Computed values

When an In atom (bonded to 5 O; 3.87 Å from the defect) at an O vacancy holding two H (charge +2; as one H on metal and a hydroxyl; the missing O was bonded to 3 Ga; nearest metals Ga at 1.9 Å, Ga at 2.2 Å, Ga at 2.3 Å, In at 3.5 Å and Ga at 3.7 Å) in amorphous indium-gallium oxide (1:5 In:Ga) is calculated with DFT (r2SCAN) (remark: such values missed their lab check, which had only other elements; a learned potential made the glass), the quadrupole coupling C_Q of ¹¹⁵In is -292 MHz and the field-gradient asymmetry η is 0.67.
When Ba on Al's site in InAl3As4 [P-43m] (an ordered alloy) is calculated with DFT (r2SCAN), the Bader charge of the Ba atom (defect charge -1) is 1.30 e.